Simulation summary

HSE06 ΔSCF on r2SCAN+rVV10 geometries predicts that a surface Ti atom (bonded to 5 O, and to F of the adsorbate; 1.2 Å below the adsorbate-free surface's top heavy atom; one of 2 alike) beside reacted MoF6 (split into F4MoO (with O from the slab, on O and Ti) and 2 × F (on Ti)) on bare rutile TiO2(110) (coverage 0.87 per nm²) (remark: its lab check passed, but had no case like this; other products may be lower; less sure for a transition metal in a compound) has a binding energy offset of the titanium 2p3/2 photoemission peak from the substrate's own peak of -0.07 eV.
RPBE ΔSCF on r2SCAN+rVV10 geometries predicts that a Ti atom (in Cl3Ti; bonded to 3 Cl, and to 3 O of the surface) of the adsorbed product of the step O-H* + TiCl4 → O-TiCl3* + HCl on O-terminated TiN(111) (1 ML of O on the sites of the next N layer, with H on one third of the O atoms) (θ = 1.08 nm⁻²) (remark: its lab check passed, but had no case like this; an idealized termination; the product may have lower forms; less sure for a transition metal in a compound) has a binding energy offset of the titanium 2p3/2 photoemission peak from the substrate's own peak of 1.26 eV.